Simulation summary

Task: estimate the HSE06 hybrid DFT result for La4Ti2N4TeS3 (Amm2).
Answer: ΔH_mix relative to La2TiN2S2 (I4/mmm) and La2TiN2Te2 (I4/mmm) 30.82 meV atom⁻¹